DFT results

## Ga₄Ca (C2/m, monoclinic), dilute Ta solute
r²SCAN results
remark: it replaces Ga; with a chemical potential of -0.17 eV for the replaced atom
E_sol relative to the pure solute element: 0.92 eV